First-principles data

formula	system	method	shortest bond length N-H [Å]	longest bond length N-H [Å]	bond length N-Si [Å]	bond length N-Hf (to the adsorbate) [Å]	hydrogen-bond length from H to its acceptor (donated to N) [Å]
β-Si3N4(0001) termination carrying 6.0 NH2 + 6.0 NH per nm²	surface N atom (bonded to 2 H and Si, and to Hf of the adsorbate; donating an H bond to N; level with the adsorbate-free surface's top heavy atom) beside intact adsorbed Hf(OMe)4, adsorbed at a surface density of 0.67 × 10¹⁴ per cm²	r2SCAN+rVV10	1.02	1.03	1.77	2.34	2.03